Crystal	Space group	System	Method	Remark	Result	experiment
Si2Te	Cmcm	sheet, 1 layer	r²SCAN+rVV10	-	mean distance to the closest neighbouring atom 2.415 Å; height difference Δz between the highest and lowest atoms 7.250 Å; lattice parameter a 3.819 Å; lattice constant b 3.977 Å	-
Zr2FeNi9	P4/mmm, #123	neutral vacant iron site, 48-atom cell	r²SCAN+rVV10	-	density of states within about 0.4 eV of the Fermi energy 0.460 states/eV per atom; spin polarization near the Fermi level -46.41 %; cell spin magnetic moment 18.16 μ_B; largest on-site spin moment 3.322 μ_B	-
Co3Pt2Al	-	(110)-oriented film, about 8 Å thick ({110} on the underlying tetragonal axes), with Ti for the outermost Al	PBEsol	-	density of states within about 0.2 eV of the Fermi energy 1.280 states/eV per atom; spin polarization near the Fermi level -53.05 %; largest on-site spin moment 2.046 μ_B	-
TiMn2Sb	Fm-3m, #225	-	r2SCAN	doubtful	ΔE_f -0.24 eV/atom	-
TiMnRhCo	F-43m	-	WC	-	net spin moment 1.21 μB per atom	-
BaMg2Bi2	I4/mmm, #139	neutral vacant bismuth site, 45-atom cell, from the pure elements	vdW-DF3-opt2	doubtful: it includes the strain energy of another functional's geometry	formation enthalpy 2.24 eV	-
ordered Zr0.2Ti0.8	C2/m, #12	tungsten-on-titanium substitution, 1 in 24	HSE12	doubtful: this method may have relaxed the cell to another structure than the given one	density of states within about 0.4 eV of the Fermi energy 0.746 states/eV per atom	-
tetragonal strontium molybdate(VI)	-	-	r2SCAN	-	lattice parameter a 5.420 Å; lattice constant c 11.98 Å; density 4.671 g/cc; mean distance to the closest neighbouring atom 1.912 Å; mean nearest-neighbour (NN) distance of strontium for a coordination number of 8 2.600 Å	a = 5.38, c = 11.98 Å (H0_4 type), density = 4.662 g/cm³ (298 K)